DFT results

Task: estimate the DFT-r2SCAN result for CoNiPd4 in Cmmm.
Answer: atomic volume 13.8 Å3/atom

Task: estimate the DFT-r2SCAN result for In2 Pt1 Rh1 in P4/mmm.
Answer: atomic volume 17.1 Å3/atom

Task: estimate the DFT-r2SCAN result for Zr2CoP in Amm2.
Answer: atomic volume 16.8 Å3/atom

Task: estimate the DFT-r2SCAN result for Ga1 Hf2 Zn3 in Pmm2.
Answer: atomic volume 16.5 Å3/atom

Q: What does DFT-r2SCAN give for C3 Te2 Y8 in P1̄?
A: The atomic volume is 25.8 Å3/atom.

Task: estimate the DFT-r2SCAN result for Ni5Cu6 in C2/m.
Answer: atomic volume 10.9 Å3/atom

Q: What does r²SCAN+rVV10 give for Br2 Pd1 Se1 in P1̄?
A: The atomic volume is 25.4 Å3/atom.

Q: What does r²SCAN+rVV10 give for Cl5 In1 Na2 Sn1 in Cmc2₁?
A: The atomic volume is 27.7 Å3/atom.

Q: What does DFT-r2SCAN give for Au1 P2 Y1 in P4/nmm?
A: The atomic volume is 18.8 Å3/atom.

Q: What does DFT-r2SCAN give for Co6 Sc1 Si4 in P6̄m2?
A: The atomic volume is 11.7 Å3/atom.

Q: What does DFT-r2SCAN give for N1 Pd2 Ta4 in Fd3̄m?
A: The atomic volume is 15.0 Å3/atom.

Task: estimate the DFT-r2SCAN result for Am1 Fr3 O6 Sb2 in P3̄m1.
Answer: atomic volume 24.0 Å3/atom